Crystal & Symmetry & System & Functional & Result \\
\hline
ThTeSe & Pnma & - & r2SCAN & heat of formation -1.80 eV atom⁻¹ \\
Sr5Sc12TeSe24 & P1 & - & HSEsol & theoretical band gap 1.35 eV \\
GaAlSb2 & R3m & H interstitial defect & the study of a defect (r2SCAN, against HSE06's band edges) & mid-gap defect formation energy in the most favourable chemical-potential limit 1.93 eV \\
orthorhombic PdGe & - & dilute P solute & r2SCAN & solution energy of P relative to its pure element 0.17 eV; enthalpy of dissolution per P atom at saturation 0.55 eV; P-induced volume change per dopant atom -1.8 Å^3 \\